DFT results

Rb4HCl2Br (space group P2/m), neutral missing Cl atom (VCl) (site 1 of 2), 32-atom cell | HSE06 (remark: doubtful: a hybrid seldom loses a moment, so this one has probably kept a false state from its start) | computed largest Eg near the Fermi energy: 3.022 eV | computed energy gap between occupied and unoccupied states: 0.000 eV | total magnetization of the cell: 0.000 μB | highest spin moment of any atom: 0.000 μB
CuBC4N4 (space group P-43m), Ti incorporated on the Cu sublattice (TiCu), 1 in 4 | HSE06 | computed largest Eg near the Fermi energy: 1.697 eV | computed energy gap between occupied and unoccupied states: 0.241 eV | total magnetization of the cell: 3 μB | highest spin moment of any atom: 1.540 μB